{"compound": "CH2NH2(a) → CH2NH(a) + H(a) on the Al-terminated (110) face of Al3Ti", "method": "harmonic transition-state theory on optB88-vdW//rev-vdW-DF2", "remark": "the same calculation in rev-vdW-DF2 missed its lab check on barriers", "log10 of the rate constant of the forward reaction in s⁻¹ at 200 °C": 3.7, "log10 of the rate constant of the forward reaction in s⁻¹ at 300 °C": 5.3, "log10 of the rate constant of the forward reaction in s⁻¹ at 400 °C": 6.4, "base-10 logarithm of the per-site reverse rate constant in s⁻¹ at 300 °C and unit coverages": 5.3}
{"compound": "the reaction cyclo[C(CO)CHCHCHCH]* → cyclo[CCHCHCHCH]* + CO* on Rh(211)", "method": "harmonic transition-state theory on optB88-vdW//rev-vdW-DF2", "remark": "the same calculation in rev-vdW-DF2 missed its lab check on barriers", "log10 of the rate constant of the forward reaction in s⁻¹ at 200 °C": 6.5, "log10 of the rate constant of the forward reaction in s⁻¹ at 300 °C": 7.8, "log10 of the rate constant of the forward reaction in s⁻¹ at 400 °C": 8.7, "base-10 logarithm of the per-site reverse rate constant in s⁻¹ at 300 °C and unit coverages": 0.4, "log10 of the reactive sticking probability at 300 °C": 0.0}
{"compound": "reaction MoHCp(CO)3* + O* → MoHCp(CO)2* + CO2* on Mo(110)", "method": "harmonic transition-state theory on RPBE//rev-vdW-DF2", "remark": "only an estimate, as no saddle converged", "log10 of the forward rate constant in s⁻¹ at 200 °C, per site at unit coverages": -5.3, "log10 of the forward rate constant in s⁻¹ at 300 °C, per site at unit coverages": -2.0, "log10 of the forward rate constant in s⁻¹ at 400 °C, per site at unit coverages": 0.3, "base-10 logarithm of the per-site reverse rate constant in s⁻¹ at 300 °C and unit coverages": 5.3}
{"compound": "the reaction Ir(CH2CHCH2)* + O* → Ir(CH2CHCH)* + OH* on Ir(211)", "method": "harmonic transition-state theory on optB88-vdW//rev-vdW-DF2", "remark": "the same calculation in rev-vdW-DF2 missed its lab check on barriers", "log10 of the forward rate constant in s⁻¹ at 200 °C, per site at unit coverages": -1.8, "log10 of the forward rate constant in s⁻¹ at 300 °C, per site at unit coverages": 0.7, "log10 of the forward rate constant in s⁻¹ at 400 °C, per site at unit coverages": 2.5, "base-10 logarithm of the per-site reverse rate constant in s⁻¹ at 300 °C and unit coverages": 0.6}
{"compound": "reaction Ru(hfac)2(CO)* → Ru(hfac)(CO)* + hfac* on Ru(0001)", "system": "hfac: hexafluoroacetylacetonate", "method": "harmonic transition-state theory on RPBE//rev-vdW-DF2", "remark": "the saddle has no imaginary mode on a rigid slab", "log10 of the rate constant of the forward reaction in s⁻¹ at 200 °C": 2.9, "log10 of the rate constant of the forward reaction in s⁻¹ at 300 °C": 4.7, "log10 of the rate constant of the forward reaction in s⁻¹ at 400 °C": 6.0, "base-10 logarithm of the per-site reverse rate constant in s⁻¹ at 300 °C and unit coverages": 0.3}
{"compound": "HCO(a) → CH(a) + O(a) on CoAl(110)-Al/Co", "method": "harmonic transition-state theory on RPBE//rev-vdW-DF2", "log10 of the rate constant of the forward reaction in s⁻¹ at 200 °C": 7.6, "log10 of the rate constant of the forward reaction in s⁻¹ at 300 °C": 8.5, "log10 of the rate constant of the forward reaction in s⁻¹ at 400 °C": 9.2, "base-10 logarithm of the per-site reverse rate constant in s⁻¹ at 300 °C and unit coverages": 2.3}
{"compound": "SiClI* decomposition to SiI* + Cl* on the Si termination of C49-TiSi2(021) in the a < c < b cell setting", "method": "harmonic transition-state theory on rev-vdW-DF2", "remark": "this method missed its lab check on barriers; the saddle has no imaginary mode on a rigid slab; the surface itself rearranges", "log10 of the rate constant of the forward reaction in s⁻¹ at 200 °C": 10.2, "log10 of the rate constant of the forward reaction in s⁻¹ at 300 °C": 10.6, "log10 of the rate constant of the forward reaction in s⁻¹ at 400 °C": 10.8, "base-10 logarithm of the per-site reverse rate constant in s⁻¹ at 300 °C and unit coverages": 4.3}
{"compound": "reaction Mo((CH3)3CNH)((CH3)3CN)(NH3)* → Mo((CH3)3CNH)((CH3)3CN)(NH2)* + H* on Mo/N-terminated β-Mo2N(001)", "method": "harmonic transition-state theory on r²SCAN+rVV10//rev-vdW-DF2", "remark": "the same calculation in rev-vdW-DF2 missed its lab check on barriers; the program warned about an electronic state; the barrier may be too low, as DFT didn't follow the whole path", "log10 of the rate constant of the forward reaction in s⁻¹ at 200 °C": 5.3, "log10 of the rate constant of the forward reaction in s⁻¹ at 300 °C": 6.5, "log10 of the rate constant of the forward reaction in s⁻¹ at 400 °C": 7.4, "base-10 logarithm of the per-site reverse rate constant in s⁻¹ at 300 °C and unit coverages": -0.1}
{"compound": "the reaction cyclo[CH2CHCHCHCHCHCHCH]* → cyclo[CHCHCHCHCHCHCHCH]* + H* on Cu(111)", "method": "harmonic transition-state theory on optB88-vdW//rev-vdW-DF2", "remark": "the same calculation in rev-vdW-DF2 missed its lab check on barriers", "log10 of the rate constant of the forward reaction in s⁻¹ at 200 °C": 6.5, "log10 of the rate constant of the forward reaction in s⁻¹ at 300 °C": 7.8, "log10 of the rate constant of the forward reaction in s⁻¹ at 400 °C": 8.7, "base-10 logarithm of the per-site reverse rate constant in s⁻¹ at 300 °C and unit coverages": 6.1}
{"compound": "reaction Cu(hfac)2* → Cu(CF3C(O)CC(CF3)O)(hfac)* + H* on Al-terminated θ-CuAl2(001)", "system": "hfac: hexafluoroacetylacetonate", "method": "harmonic transition-state theory on rev-vdW-DF2", "remark": "this method missed its lab check on barriers; the surface itself rearranges; it probably has a faster way to split", "log10 of the rate constant of the forward reaction in s⁻¹ at 200 °C": -8.8, "log10 of the rate constant of the forward reaction in s⁻¹ at 300 °C": -4.9, "log10 of the rate constant of the forward reaction in s⁻¹ at 400 °C": -2.2, "base-10 logarithm of the per-site reverse rate constant in s⁻¹ at 300 °C and unit coverages": 0.1, "log10 of the reactive sticking probability at 300 °C": 0.0}
{"compound": "transfer of CH3NC(CH3)NCH2 from adsorbed Ni(CH3NC(CH3)NCH2)(Me-amd) onto the Ni/Si-terminated NiSi(111) surface to leave adsorbed Ni(Me-amd)", "system": "Me-amd: N,N'-dimethylacetamidinate", "method": "harmonic transition-state theory on RPBE//rev-vdW-DF2", "remark": "the barrier may be far too high, as the path may not begin at the reactant's lowest pose", "log10 of the rate constant of the forward reaction in s⁻¹ at 200 °C": 5.7, "log10 of the rate constant of the forward reaction in s⁻¹ at 300 °C": 7.1, "log10 of the rate constant of the forward reaction in s⁻¹ at 400 °C": 8.2, "base-10 logarithm of the per-site reverse rate constant in s⁻¹ at 300 °C and unit coverages": 2.2}
{"compound": "reaction Sc(Me-amd)3* + H* → Sc(Me-amd)2* + HMe-amd* on Al/Sc-terminated Al3Sc(111)", "system": "HMe-amd: N,N'-dimethylacetamidine, Me-amd: N,N'-dimethylacetamidinate", "method": "harmonic transition-state theory on optB88-vdW//rev-vdW-DF2", "remark": "the same calculation in rev-vdW-DF2 missed its lab check on barriers; the saddle is only one stage's, and another may be higher; DFT didn't follow the whole path", "log10 of the forward rate constant in s⁻¹ at 200 °C, per site at unit coverages": -0.7, "log10 of the forward rate constant in s⁻¹ at 300 °C, per site at unit coverages": 1.8, "log10 of the forward rate constant in s⁻¹ at 400 °C, per site at unit coverages": 3.6, "base-10 logarithm of the per-site reverse rate constant in s⁻¹ at 300 °C and unit coverages": 5.6}
{"compound": "AlH(CH3)F(a) → Al(CH3)F(a) + H(a) on the Al-terminated (110) face of Al3Ta", "method": "harmonic transition-state theory on r²SCAN+rVV10//rev-vdW-DF2", "remark": "the same calculation in rev-vdW-DF2 missed its lab check on barriers", "log10 of the rate constant of the forward reaction in s⁻¹ at 200 °C": 6.5, "log10 of the rate constant of the forward reaction in s⁻¹ at 300 °C": 7.8, "log10 of the rate constant of the forward reaction in s⁻¹ at 400 °C": 8.8, "log10 of the reactive sticking probability at 300 °C": 0.0}
{"compound": "dissociation step *CHCCH → *CHC + *CH on the (110) facet of W", "method": "harmonic transition-state theory on RPBE//rev-vdW-DF2", "log10 of the rate constant of the forward reaction in s⁻¹ at 200 °C": 9.5, "log10 of the rate constant of the forward reaction in s⁻¹ at 300 °C": 10.2, "log10 of the rate constant of the forward reaction in s⁻¹ at 400 °C": 10.6, "base-10 logarithm of the per-site reverse rate constant in s⁻¹ at 300 °C and unit coverages": -1.0}
{"compound": "reaction TiCl* + H* → Ti* + HCl* on Al-terminated γ-TiAl(110)", "method": "harmonic transition-state theory on RPBE//rev-vdW-DF2", "log10 of the forward rate constant in s⁻¹ at 200 °C, per site at unit coverages": -11.8, "log10 of the forward rate constant in s⁻¹ at 300 °C, per site at unit coverages": -7.3, "log10 of the forward rate constant in s⁻¹ at 400 °C, per site at unit coverages": -4.2, "base-10 logarithm of the per-site reverse rate constant in s⁻¹ at 300 °C and unit coverages": 12.9}
{"compound": "reaction Ir(Me-amd)* + H* → Ir* + HMe-amd* on Al/Ir-terminated IrAl(110)", "system": "HMe-amd: N,N'-dimethylacetamidine, Me-amd: N,N'-dimethylacetamidinate", "method": "harmonic transition-state theory on optB88-vdW//rev-vdW-DF2", "remark": "the same calculation in rev-vdW-DF2 missed its lab check on barriers", "log10 of the forward rate constant in s⁻¹ at 200 °C, per site at unit coverages": -2.0, "log10 of the forward rate constant in s⁻¹ at 300 °C, per site at unit coverages": 0.2, "log10 of the forward rate constant in s⁻¹ at 400 °C, per site at unit coverages": 1.8, "base-10 logarithm of the per-site reverse rate constant in s⁻¹ at 300 °C and unit coverages": 9.9}
{"compound": "the reaction TaCl5* → TaCl4* + Cl* on N-terminated ε-TaN(10-11)", "method": "harmonic transition-state theory on RPBE//rev-vdW-DF2", "remark": "it probably has a faster way to split", "log10 of the rate constant of the forward reaction in s⁻¹ at 200 °C": 12.3, "log10 of the rate constant of the forward reaction in s⁻¹ at 300 °C": 12.2, "log10 of the rate constant of the forward reaction in s⁻¹ at 400 °C": 12.1, "base-10 logarithm of the per-site reverse rate constant in s⁻¹ at 300 °C and unit coverages": -3.0, "log10 of the reactive sticking probability at 300 °C": 0.0}
{"compound": "Rh(CH2CHCH2)* + H* → Rh* + CH3CHCH2* over the Al/Rh-terminated RhAl (110) surface", "method": "harmonic transition-state theory on r²SCAN+rVV10//rev-vdW-DF2", "remark": "the same calculation in rev-vdW-DF2 missed its lab check on barriers; the saddle is only one stage's, and another may be higher; DFT didn't follow the whole path", "log10 of the forward rate constant in s⁻¹ at 200 °C, per site at unit coverages": 3.5, "log10 of the forward rate constant in s⁻¹ at 300 °C, per site at unit coverages": 5.2, "log10 of the forward rate constant in s⁻¹ at 400 °C, per site at unit coverages": 6.3, "base-10 logarithm of the per-site reverse rate constant in s⁻¹ at 300 °C and unit coverages": 10.3}
{"compound": "dissociation of Ni(CH3N(CH3)CH2CHN(CH3)CH3)Cl2* into NiCl2* and CH3N(CH3)CH2CHN(CH3)CH3* on Al/Ni-terminated NiAl(110)", "method": "harmonic transition-state theory on r²SCAN+rVV10//rev-vdW-DF2", "remark": "the same calculation in rev-vdW-DF2 missed its lab check on barriers; the barrier may be far too high, as the path may not begin at the reactant's lowest pose", "log10 of the rate constant of the forward reaction in s⁻¹ at 200 °C": -0.1, "log10 of the rate constant of the forward reaction in s⁻¹ at 300 °C": 2.4, "log10 of the rate constant of the forward reaction in s⁻¹ at 400 °C": 4.2, "base-10 logarithm of the per-site reverse rate constant in s⁻¹ at 300 °C and unit coverages": 1.0}
{"compound": "the reaction cyclo[C(CH2CH3)(SiCl)CHCHCHCH]* → cyclo[C(CH2CH3)(Si)CHCHCHCH]* + Cl* on Ru/Si-terminated CsCl-type RuSi(110)", "method": "harmonic transition-state theory on rev-vdW-DF2", "remark": "this method missed its lab check on barriers", "log10 of the rate constant of the forward reaction in s⁻¹ at 200 °C": 3.7, "log10 of the rate constant of the forward reaction in s⁻¹ at 300 °C": 5.3, "log10 of the rate constant of the forward reaction in s⁻¹ at 400 °C": 6.4, "base-10 logarithm of the per-site reverse rate constant in s⁻¹ at 300 °C and unit coverages": 10.7}
{"compound": "SiH2Br(ads) → SiHBr(ads) + H(ads) on TiSi(210) (Si termination, b < c < a setting)", "method": "harmonic transition-state theory on rev-vdW-DF2", "remark": "this method missed its lab check on barriers", "log10 of the rate constant of the forward reaction in s⁻¹ at 200 °C": 9.8, "log10 of the rate constant of the forward reaction in s⁻¹ at 300 °C": 10.4, "log10 of the rate constant of the forward reaction in s⁻¹ at 400 °C": 10.8, "base-10 logarithm of the per-site reverse rate constant in s⁻¹ at 300 °C and unit coverages": 10.8}